First-principles data

Compound  System  Functional  Remark  Adsorption energy before reaction (negative if bound) [eV]  Reaction energy (from the separated reactants to the separated products) [eV]  Reaction energy (from the separated reactants to the adsorbed products, before desorption) [eV]  Desorption energy of the gaseous product [eV]
α-cristobalite SiO2(101) with a single-silanol density of 4.9 nm⁻²  reaction O-H* + SnMe(NMe2)3 → O-SnMe(NMe2)2* + HNMe2 (first ligand exchange), computational cell spanning 1.63 nm^2  HSE06-D3(BJ)//r²SCAN+rVV10 with a ωB97M-V cluster correction  not checked against measurements  -1.42  -1.47  -1.96  0.49